Calculated properties

## elemental silicon-I, interstitial Ta, charge +2, spin 3/2, about Td symmetry, nucleus: Si with 4 Si at 2.34 to 2.36 Å, 4.83 Å from the atom with the most spin, mean of 4 alike
PBEsol on HSE06 geometries results
remark: sensitive to the k-mesh
spin-up minus spin-down electron count in the atom's Voronoi cell: 0.026 electrons